tetragonal perovskite barium metatitanate, +2% [100] uniaxial strain by DFT-r2SCAN → calculated bandgap energy 2.20 eV; vs experimental value: unstrained BaTiO3 (tetragonal, P4mm): band gap 3.3 eV